Relaxed structures from a DFT study of Cu on Zn's site at the Se core of the 30° Shockley partial in ZnSe (F-43m)

They can include metastable forms and reference structures, such as a clean host or a free molecule. Learned potentials proposed many of the starting structures, and made any amorphous part.

The defect in the dipole's cell (CuSe288Zn287, charge +1), relaxed in r2SCAN:
576
Lattice="21.4935 -19.6491 0.9503 20.2659 19.6491 -1.1305 0 0 16.0278" pbc="T T T"
Se 11.011 9.391 -0.542
Zn 27.237 10.257 -0.521
Se 27.235 12.688 -0.48
Se 15.693 6.124 -0.385
Zn 24.954 6.975 -0.411
Se 17.991 9.392 -0.378
Se 24.936 9.414 -0.427
Zn 13.335 10.192 -0.441
Zn 20.305 10.214 -0.374
Se 13.361 12.666 -0.435
Zn 15.692 13.468 -0.359
Zn 22.636 13.497 -0.379
Zn 22.718 3.687 -0.27
Se 22.661 6.133 -0.35
Zn 18.006 6.936 -0.349
Se 20.32 12.668 -0.348
Se 22.685 15.947 -0.298
Zn 18.085 16.763 -0.258
Se 25.239 -0.421 -0.075
Zn 20.593 0.409 -0.093
Zn 27.485 0.467 -0.099
Se 16.151 -3.686 0.13
Zn 25.423 -2.88 0.115
Se 30.205 -3.621 0.228
Se 13.912 -6.959 0.325
Zn 30.187 -6.125 0.321
Zn 11.548 -2.873 0.257
Zn 9.287 -6.162 0.525
Se 9.278 -3.738 0.583
Zn 32.558 -2.91 0.575
Se 37.241 -3.715 0.667
Zn 4.743 -2.878 0.755
Se 39.71 -0.425 0.826
Se 32.773 -0.414 0.861
Zn 9.439 0.366 0.877
Zn 37.428 0.42 0.866
Se 4.961 -0.442 0.955
Zn 2.65 0.412 1.034
Se 37.594 2.868 1.064
Zn 33.085 3.798 1.205
Se 9.822 2.797 1.349
Zn 5.174 3.651 1.251
Se 33.067 6.214 1.272
Zn 30.743 0.672 1.404
Zn 7.523 6.908 1.4
Se 30.755 3.037 1.453
Se 12.168 6.069 1.525
Zn 28.41 7.03 1.46
Se 28.405 9.454 1.471
Zn 26.087 13.508 1.54
Zn 12.172 3.576 1.554
Se 26.129 6.16 1.589
Zn 14.486 6.899 1.605
Se 14.496 9.372 1.571
Se 21.465 9.396 1.628
Zn 16.817 10.189 1.623
Zn 23.772 10.228 1.584
Se 16.843 12.654 1.643
Se 23.777 12.673 1.616
Se 16.938 2.852 1.716
Se 23.892 2.858 1.742
Zn 19.242 3.67 1.74
Zn 26.156 3.725 1.661
Se 19.181 6.122 1.662
Zn 21.485 6.947 1.652
Zn 19.166 13.478 1.661
Se 19.221 15.936 1.736
Zn 21.547 16.776 1.718
Se 14.826 -0.426 1.937
Se 21.771 -0.419 1.925
Se 28.706 -0.405 1.93
Zn 17.115 0.405 1.904
Zn 24.053 0.414 1.91
Se 24.299 -16.781 2.13
Zn 19.655 -15.944 2.143
Se 19.622 -3.681 2.082
Se 26.637 -3.672 2.14
Zn 14.964 -2.874 2.122
Zn 21.923 -2.87 2.075
Se 19.708 -13.493 2.212
Se 26.678 -13.521 2.244
Zn 22.033 -12.673 2.198
Se 22.045 -10.216 2.21
Zn 17.415 -9.388 2.246
Zn 24.366 -9.409 2.227
Se 17.38 -6.944 2.218
Se 24.355 -6.944 2.186
Zn 19.688 -6.132 2.171
Zn 26.674 -6.147 2.232
Zn 28.96 -2.892 2.188
Zn 15.124 -12.639 2.294
Se 29.022 -10.254 2.315
Se 15.103 -10.206 2.325
Se 31.355 -6.945 2.345
Zn 12.741 -6.134 2.329
Se 12.683 -3.704 2.278
Zn 31.34 -9.434 2.397
Zn 10.456 -9.389 2.478
Se 10.438 -6.961 2.521
Zn 33.692 -6.174 2.513
Se 33.739 -3.693 2.581
Zn 8.137 -2.846 2.582
Zn 36.094 -2.898 2.673
Se 5.838 -3.705 2.758
Se 8.251 -0.432 2.781
Zn 40.884 0.423 2.834
Se 36.244 -0.43 2.853
Cu 6.027 0.379 2.929
Zn 33.998 0.466 2.886
Se 1.413 -0.416 2.982
Zn 36.484 3.719 3.078
Se 6.322 2.796 3.248
Se 34.156 2.893 3.187
Zn 31.91 7.027 3.292
Zn 8.669 3.538 3.384
Se 8.686 6.051 3.407
Se 29.589 6.236 3.45
Zn 29.553 3.828 3.472
Zn 10.997 6.897 3.512
Se 11.008 9.383 3.464
Zn 27.232 10.249 3.488
Se 27.222 12.679 3.531
Se 13.391 2.817 3.614
Se 15.678 6.101 3.62
Zn 24.951 6.971 3.597
Se 17.985 9.381 3.629
Se 24.932 9.41 3.581
Zn 13.332 10.188 3.565
Zn 20.299 10.207 3.633
Se 13.358 12.663 3.571
Zn 15.689 13.467 3.646
Zn 22.629 13.495 3.629
Se 27.332 2.891 3.669
Zn 15.712 3.637 3.692
Zn 22.715 3.684 3.737
Se 22.658 6.13 3.658
Zn 17.993 6.921 3.657
Se 20.314 12.661 3.66
Se 22.67 15.944 3.709
Zn 18.08 16.764 3.746
Se 20.426 2.852 3.757
Se 11.233 -0.529 3.889
Se 18.294 -0.419 3.917
Se 25.24 -0.423 3.931
Zn 13.529 0.365 3.863
Zn 20.585 0.406 3.911
Zn 27.486 0.466 3.908
Se 20.79 -16.775 4.137
Zn 23.131 -15.956 4.127
Se 16.142 -3.684 4.131
Se 23.116 -3.682 4.091
Zn 18.437 -2.868 4.074
Zn 25.425 -2.881 4.123
Se 23.183 -13.495 4.195
Zn 18.569 -12.663 4.222
Zn 25.514 -12.684 4.229
Se 18.569 -10.215 4.243
Se 25.533 -10.217 4.236
Zn 20.885 -9.4 4.213
Se 20.861 -6.946 4.178
Zn 16.209 -6.128 4.222
Zn 23.174 -6.142 4.181
Se 30.206 -3.62 4.236
Se 16.249 -13.488 4.285
Zn 13.94 -9.389 4.336
Zn 27.86 -9.417 4.3
Se 13.908 -6.955 4.324
Se 27.865 -6.937 4.25
Zn 30.188 -6.123 4.329
Zn 11.504 -2.892 4.306
Se 11.624 -10.197 4.464
Zn 9.261 -6.149 4.536
Se 9.218 -3.723 4.598
Zn 32.558 -2.909 4.582
Se 37.237 -3.716 4.672
Zn 4.708 -2.819 4.777
Se 39.705 -0.423 4.823
Se 4.832 -0.379 4.879
Se 32.774 -0.413 4.868
Zn 37.424 0.419 4.87
Zn 2.557 0.43 5.011
Se 37.592 2.867 5.069
Zn 5.142 3.68 5.195
Zn 33.084 3.798 5.211
Se 33.067 6.214 5.277
Zn 30.743 0.672 5.41
Zn 7.514 6.923 5.375
Se 9.898 2.791 5.454
Se 30.755 3.037 5.459
Se 12.186 6.106 5.538
Zn 28.41 7.028 5.467
Se 28.405 9.452 5.478
Zn 26.078 13.515 5.546
Zn 12.201 3.636 5.596
Se 26.128 6.158 5.595
Zn 14.505 6.915 5.614
Se 14.501 9.383 5.577
Se 21.463 9.394 5.635
Zn 16.821 10.195 5.629
Zn 23.769 10.228 5.592
Se 16.842 12.657 5.649
Se 23.772 12.672 5.624
Se 16.927 2.849 5.716
Se 23.892 2.857 5.748
Zn 19.233 3.665 5.744
Zn 26.156 3.724 5.668
Se 19.176 6.118 5.668
Zn 21.481 6.944 5.659
Zn 19.164 13.48 5.667
Se 19.211 15.937 5.742
Zn 21.535 16.78 5.722
Se 14.773 -0.421 5.894
Se 21.771 -0.42 5.925
Se 28.706 -0.405 5.937
Zn 10.256 0.345 5.879
Zn 17.076 0.399 5.881
Zn 24.053 0.413 5.915
Se 24.269 -16.764 6.133
Zn 19.653 -15.943 6.146
Se 19.62 -3.682 6.085
Se 26.638 -3.673 6.148
Zn 14.957 -2.862 6.122
Zn 21.922 -2.872 6.079
Se 19.708 -13.492 6.218
Se 26.666 -13.5 6.233
Zn 22.034 -12.673 6.2
Se 22.046 -10.215 6.216
Zn 24.367 -9.409 6.235
Se 17.381 -6.945 6.221
Se 24.356 -6.944 6.194
Zn 19.688 -6.132 6.176
Zn 26.675 -6.148 6.242
Zn 28.961 -2.892 6.196
Zn 15.124 -12.639 6.299
Se 15.102 -10.206 6.328
Se 29.02 -10.244 6.312
Zn 17.415 -9.389 6.25
Zn 12.739 -6.152 6.336
Se 12.683 -3.721 6.279
Zn 31.342 -9.436 6.404
Se 31.356 -6.947 6.352
Zn 10.454 -9.391 6.481
Se 10.433 -6.963 6.517
Zn 33.692 -6.175 6.52
Se 33.738 -3.694 6.588
Zn 8.13 -2.857 6.656
Zn 36.093 -2.898 6.68
Se 5.823 -3.695 6.753
Zn 40.858 0.425 6.844
Se 8.175 -0.437 6.891
Se 36.244 -0.43 6.861
Zn 5.941 0.467 6.907
Zn 33.998 0.466 6.894
Se 1.378 -0.412 6.988
Zn 36.483 3.72 7.084
Se 6.276 2.894 7.226
Se 34.155 2.893 7.193
Zn 31.91 7.027 7.298
Zn 8.661 3.649 7.382
Se 8.667 6.12 7.402
Zn 29.554 3.827 7.48
Se 29.59 6.235 7.456
Zn 11.001 6.903 7.529
Se 11.009 9.388 7.474
Zn 27.234 10.258 7.493
Se 27.23 12.689 7.532
Se 13.44 2.845 7.63
Se 15.689 6.12 7.632
Zn 24.952 6.973 7.602
Se 17.987 9.389 7.637
Se 24.935 9.412 7.587
Zn 13.333 10.19 7.574
Zn 20.301 10.211 7.641
Se 13.358 12.664 7.579
Zn 22.626 13.499 7.637
Se 27.333 2.891 7.676
Zn 15.747 3.664 7.711
Zn 22.715 3.685 7.742
Se 22.659 6.131 7.663
Zn 18.003 6.932 7.667
Se 20.312 12.665 7.666
Zn 15.689 13.467 7.654
Se 22.662 15.948 7.713
Se 20.426 2.853 7.759
Zn 18.078 16.764 7.755
Se 18.286 -0.415 7.896
Se 25.24 -0.422 7.936
Zn 13.691 0.411 7.941
Zn 20.579 0.406 7.904
Zn 27.485 0.466 7.915
Se 11.438 -0.452 7.964
Se 20.779 -16.771 8.144
Zn 23.116 -15.942 8.133
Se 16.141 -3.683 8.124
Se 23.114 -3.681 8.097
Zn 18.434 -2.862 8.074
Zn 25.423 -2.88 8.128
Se 23.18 -13.485 8.204
Zn 18.569 -12.662 8.228
Zn 25.515 -12.685 8.237
Se 18.568 -10.214 8.25
Se 25.533 -10.217 8.244
Zn 20.884 -9.399 8.219
Se 20.86 -6.945 8.184
Zn 16.209 -6.127 8.222
Zn 23.173 -6.14 8.187
Se 30.206 -3.62 8.243
Se 16.249 -13.487 8.29
Zn 13.941 -9.394 8.342
Zn 27.864 -9.426 8.31
Se 13.911 -6.962 8.328
Se 27.866 -6.942 8.259
Zn 30.188 -6.124 8.336
Zn 11.528 -2.871 8.291
Se 11.624 -10.197 8.469
Zn 9.281 -6.157 8.547
Se 9.261 -3.735 8.614
Zn 32.56 -2.909 8.59
Se 37.235 -3.716 8.681
Zn 4.712 -2.848 8.78
Se 39.698 -0.423 8.84
Se 4.805 -0.399 8.911
Se 32.777 -0.413 8.878
Zn 37.419 0.42 8.882
Zn 2.538 0.435 9.002
Zn 9.376 0.318 9.062
Se 37.587 2.868 9.077
Zn 5.116 3.689 9.232
Zn 33.086 3.797 9.219
Se 33.068 6.213 9.284
Zn 30.745 0.671 9.419
Se 9.814 2.778 9.382
Zn 7.516 6.912 9.414
Se 30.756 3.036 9.467
Se 12.166 6.056 9.545
Zn 28.41 7.029 9.472
Se 28.406 9.453 9.482
Zn 12.174 3.554 9.598
Se 26.129 6.159 9.602
Zn 14.481 6.895 9.623
Se 14.494 9.369 9.585
Se 21.465 9.397 9.642
Zn 16.814 10.188 9.637
Zn 23.771 10.227 9.598
Se 23.771 12.67 9.629
Zn 26.079 13.506 9.552
Se 16.953 2.856 9.728
Zn 26.156 3.725 9.674
Se 19.185 6.126 9.676
Zn 21.489 6.948 9.666
Se 16.84 12.653 9.657
Zn 19.162 13.479 9.675
Zn 21.537 16.779 9.731
Se 23.893 2.858 9.753
Zn 19.25 3.674 9.754
Se 19.212 15.937 9.75
Se 14.872 -0.422 9.938
Se 21.766 -0.417 9.925
Se 28.706 -0.404 9.944
Zn 17.144 0.407 9.903
Zn 24.05 0.414 9.918
Se 24.253 -16.761 10.138
Se 19.616 -3.678 10.088
Zn 14.969 -2.867 10.126
Zn 21.919 -2.869 10.084
Zn 19.647 -15.94 10.155
Se 19.706 -13.489 10.226
Se 26.662 -13.495 10.249
Zn 22.03 -12.668 10.21
Se 22.044 -10.211 10.225
Zn 24.366 -9.406 10.241
Se 17.378 -6.942 10.226
Se 24.354 -6.941 10.2
Zn 19.686 -6.129 10.182
Zn 26.674 -6.145 10.246
Se 26.637 -3.67 10.154
Zn 28.96 -2.891 10.202
Zn 15.126 -12.64 10.307
Se 29.02 -10.251 10.329
Se 15.103 -10.207 10.336
Zn 17.415 -9.386 10.258
Zn 12.746 -6.141 10.336
Se 12.699 -3.718 10.276
Zn 31.339 -9.434 10.413
Se 31.356 -6.945 10.36
Zn 10.457 -9.392 10.49
Se 10.443 -6.967 10.53
Zn 33.692 -6.174 10.528
Se 33.74 -3.693 10.597
Zn 8.123 -2.842 10.632
Zn 36.095 -2.897 10.69
Se 5.823 -3.712 10.758
Se 36.249 -0.43 10.877
Zn 6.007 0.387 10.927
Zn 40.864 0.423 10.855
Zn 34.003 0.466 10.905
Se 8.214 -0.477 10.963
Se 1.387 -0.411 11
Zn 36.485 3.72 11.095
Se 6.266 2.849 11.232
Se 34.157 2.894 11.202
Zn 31.911 7.025 11.305
Zn 8.659 3.529 11.396
Se 8.674 6.047 11.419
Zn 29.553 3.827 11.486
Se 29.59 6.235 11.463
Zn 10.989 6.891 11.524
Se 11.006 9.379 11.477
Zn 27.238 10.254 11.499
Se 27.237 12.683 11.535
Se 13.435 2.81 11.632
Se 15.689 6.113 11.634
Zn 24.956 6.975 11.61
Se 17.988 9.388 11.643
Se 24.937 9.413 11.593
Zn 13.33 10.187 11.579
Zn 20.302 10.212 11.647
Se 13.359 12.663 11.586
Zn 22.63 13.497 11.643
Se 27.332 2.891 11.683
Zn 15.732 3.651 11.706
Se 22.664 6.134 11.671
Zn 18.001 6.93 11.671
Se 20.315 12.665 11.673
Zn 15.69 13.468 11.661
Se 22.669 15.947 11.72
Se 11.447 -0.515 11.832
Se 20.436 2.857 11.77
Zn 22.722 3.689 11.75
Zn 18.085 16.766 11.766
Se 18.317 -0.413 11.925
Se 25.236 -0.422 11.942
Zn 13.654 0.341 11.943
Zn 20.602 0.409 11.921
Zn 27.482 0.466 11.921
Zn 23.107 -15.941 12.142
Se 16.148 -3.682 12.139
Se 23.111 -3.68 12.104
Zn 18.44 -2.862 12.085
Zn 25.421 -2.88 12.135
Se 20.775 -16.772 12.152
Se 23.176 -13.484 12.213
Zn 18.571 -12.662 12.239
Zn 25.507 -12.677 12.246
Zn 20.885 -9.399 12.23
Se 20.858 -6.943 12.191
Zn 16.21 -6.125 12.233
Zn 23.172 -6.14 12.196
Se 16.25 -13.486 12.3
Se 18.568 -10.213 12.258
Se 25.531 -10.211 12.252
Zn 13.942 -9.392 12.348
Zn 27.859 -9.413 12.314
Se 13.912 -6.96 12.334
Se 27.864 -6.934 12.265
Zn 30.188 -6.122 12.343
Se 30.206 -3.618 12.25
Zn 11.564 -2.848 12.319
Se 11.626 -10.2 12.476
Zn 9.284 -6.144 12.554
Se 9.276 -3.731 12.605
Zn 32.559 -2.909 12.597
Se 37.241 -3.715 12.689
Zn 4.721 -2.858 12.785
Se 4.815 -0.405 12.941
Se 32.774 -0.413 12.884
Se 39.721 -0.422 12.861
Zn 37.436 0.418 12.896
Zn 2.548 0.433 13.013
Se 37.594 2.868 13.087
Zn 5.112 3.688 13.222
Zn 33.085 3.798 13.227
Se 33.067 6.214 13.293
Zn 30.742 0.672 13.425
Se 9.906 2.789 13.443
Zn 7.511 6.927 13.385
Se 30.755 3.037 13.474
Se 12.188 6.106 13.547
Zn 28.41 7.029 13.48
Se 28.406 9.453 13.491
Zn 12.214 3.631 13.583
Se 26.13 6.159 13.61
Zn 14.506 6.918 13.624
Se 14.503 9.386 13.591
Se 21.468 9.4 13.648
Zn 16.824 10.199 13.643
Zn 23.774 10.231 13.603
Se 23.78 12.676 13.635
Zn 26.093 13.505 13.551
Zn 10.298 0.316 13.721
Se 16.95 2.858 13.73
Zn 26.157 3.725 13.682
Se 19.185 6.128 13.682
Zn 21.489 6.951 13.672
Se 16.847 12.662 13.664
Zn 19.17 13.484 13.682
Zn 21.554 16.783 13.741
Se 23.894 2.859 13.763
Zn 19.249 3.676 13.758
Se 19.227 15.942 13.759
Se 21.772 -0.417 13.945
Se 28.704 -0.404 13.95
Zn 17.149 0.411 13.916
Zn 24.054 0.415 13.93
Se 14.881 -0.425 13.954
Se 24.254 -16.764 14.142
Se 19.619 -3.678 14.101
Zn 14.984 -2.866 14.146
Zn 21.921 -2.869 14.094
Zn 19.655 -15.944 14.169
Se 19.709 -13.492 14.237
Se 26.661 -13.496 14.25
Zn 22.035 -12.674 14.225
Se 22.045 -10.216 14.234
Se 17.378 -6.942 14.237
Se 24.354 -6.944 14.209
Zn 19.686 -6.129 14.191
Se 26.636 -3.672 14.162
Zn 28.959 -2.891 14.209
Zn 15.124 -12.637 14.315
Se 15.101 -10.204 14.345
Se 29.019 -10.242 14.325
Zn 17.414 -9.386 14.266
Zn 24.368 -9.41 14.254
Zn 26.674 -6.148 14.256
Se 12.717 -3.732 14.294
Zn 31.342 -9.435 14.415
Se 31.357 -6.946 14.365
Zn 12.752 -6.156 14.35
Zn 10.458 -9.397 14.496
Se 10.446 -6.973 14.534
Zn 33.693 -6.175 14.534
Se 33.74 -3.693 14.603
Zn 8.167 -2.867 14.632
Zn 36.095 -2.898 14.695
Se 5.854 -3.708 14.757
Se 8.229 -0.433 14.823
Se 36.246 -0.431 14.879
Zn 40.904 0.419 14.879
Zn 5.998 0.452 14.932
Zn 34 0.467 14.909
Se 1.443 -0.41 15.037
Zn 36.485 3.72 15.101
Se 6.286 2.886 15.229
Se 34.157 2.893 15.208
Zn 31.91 7.027 15.314
Zn 8.67 3.653 15.366
Se 8.669 6.123 15.409
Zn 29.554 3.828 15.494
Se 29.59 6.236 15.471
Zn 11.003 6.907 15.533
Se 13.448 2.85 15.631
Se 27.332 2.892 15.691
Zn 15.754 3.667 15.714
Se 20.429 2.856 15.778
Se 11.478 -0.47 15.895
Se 18.305 -0.414 15.947
Zn 13.71 0.419 15.931
Se 23.113 -3.68 16.112
Zn 18.443 -2.862 16.098
Se 20.793 -16.776 16.164
Zn 23.133 -15.955 16.164
Se 23.186 -13.496 16.225
Zn 18.569 -12.662 16.245
Zn 20.884 -9.399 16.235
Se 20.859 -6.944 16.199
Zn 16.212 -6.129 16.244
Zn 23.172 -6.139 16.202
Se 16.249 -13.487 16.306
Zn 25.522 -12.696 16.264
Se 18.567 -10.213 16.265
Se 25.535 -10.225 16.263
Zn 27.863 -9.428 16.325
Se 27.865 -6.944 16.273
Zn 13.941 -9.391 16.361
Se 11.624 -10.197 16.487
